We ran AK13 on Cu2CdSiSe3Te (space group Cm) (P = 0.5 GPa) and found that its calculated Eg (direct) is 1.227 eV.

When Ba5TaSb3O15 (space group P3m1) (on the lattice of Sr5TaSb3O15) is calculated with TASK, the calculated Eg (direct) is 2.394 eV.

We ran DD-PBE0 on Si3CS8 (space group C2) and found that its calculated Eg (direct) is 3.874 eV.

We ran evGW0@PBEsol on K2CdGeTe4 (space group I-42m) and found that its calculated Eg (direct) is 1.868 eV.

We ran r2SCAN on RhSbS (space group Pmn21) (uniaxial strain ∥ [100]: -1.5%) (remark: doubtful: the gap is so narrow that the bands may be crossed or inverted) and found that its calculated Eg (direct) is 1.010 eV.

We ran HSE06 on Mg4Zn4S7Se (space group P3m1) and found that its calculated Eg (direct) is 3.136 eV and its harmonic mean of the directional hole effective masses is 0.670 m_e.

We ran TASK on BaHfPb2O6 (space group P4mm) and found that its calculated Eg (direct) is 2.003 eV.

We ran evGW0@r2SCAN on Pt2Ge2TeSe (space group P21) (uniaxial strain ∥ [010]: -1%) and found that its calculated Eg (direct) is 1.546 eV.

When BeP2 (space group P21/c) (+0.5% biaxial strain parallel to (010)) is calculated with DSH, the calculated Eg (direct) is 1.890 eV.

When LiNbCl6 (space group R-3) is calculated with LDA, the calculated Eg (direct) is 2.152 eV.

We ran PBE0 on C7H6N4Se (space group P-1) and found that its calculated Eg (direct) is 3.306 eV.

We ran PBE0-1/3 on LiLuNiPb (space group F-43m) (+1% biaxial strain parallel to (001)) (remark: doubtful: the k-points may have missed a band edge, or a crossing of bands) and found that its calculated Eg (direct) is 1.485 eV.

When C4H9NO2Se (space group P-1) (+1% uniaxial deformation along [010], cell otherwise fixed) is calculated with DD-r2SCANH, the calculated Eg (direct) is 6.966 eV.

We ran HSE06 on Pb2MgSn3S6 (space group C2/m) and found that its calculated Eg (direct) is 0.836 eV, its harmonic mean of the directional hole effective masses is 0.176 m_e and its median optical transition energy E_med is 3.203 eV.

We ran RS-DDH on Ge2Pb3ZnO6 (space group P4mm) and found that its calculated Eg (direct) is 2.377 eV.

We ran M06-SX on Bi2Ge3O9 (space group P63/m) (+1.5% biaxial strain parallel to (0001)) and found that its calculated Eg (direct) is 4.938 eV.

When C10Cl4N4S4 (space group P21/c) is calculated with r2SCAN+D3(BJ), the calculated Eg (direct) is 1.880 eV.

We ran LAK on Sr4PbS5 (space group I4/mmm) and found that its calculated Eg (direct) is 2.104 eV.

When a freestanding sheet of Zr3TeSeS4 is calculated with r2SCAN, the calculated Eg (direct) is 1.515 eV.

We ran GW (G0W0@HSE06) on He (space group Fm-3m) (P = 4 GPa) and found that its calculated Eg (direct) is 28.70 eV.

When Pb2Sn2TeSSe2 (space group Cm) is calculated with HSE06, the calculated Eg (direct) is 1.018 eV.

When Ag2SbInTe4 (space group C2) is calculated with r2SCAN+D3(BJ), the calculated Eg (direct) is 1.143 eV.

We ran PBE0 on Sc3GaSe3S3 (space group R3) (on the lattice of Sc3InSe3S3) and found that its calculated Eg (direct) is 2.897 eV.

When Cs2InBiI6 (space group R3) is calculated with mBEEF, the calculated Eg (direct) is 0.517 eV.

When C6H9N3S2 (space group P21) is calculated with TASK, the calculated Eg (direct) is 2.484 eV.

When KMgPO4 (space group P21/c) is calculated with HSE06, the calculated Eg (direct) is 6.548 eV.

When C18H14O2Te2 (space group P-1) is calculated with sX-LDA, the calculated Eg (direct) is 0.979 eV.

When SiS2 (space group I4/mcm) is calculated with HSEsol, the calculated Eg (direct) is 4.112 eV and the harmonic mean of the directional hole effective masses is 1.993 m_e.

When CuGaTi2O6 (space group R3) is calculated with mBJ, the calculated Eg (direct) is 0.897 eV.

When Cd2Sn2SiO8 (space group C2/m) is calculated with r2SCAN+rVV10, the calculated Eg (direct) is 1.544 eV.

We ran SCAN on BeCu2SnTe4 (space group I-4) (remark: doubtful: the gap is so narrow that the bands may be crossed or inverted) and found that its calculated Eg (direct) is 0.328 eV.

When NaInSnTe4 (space group I-4) is calculated with LDA, the calculated Eg (direct) is 1.298 eV.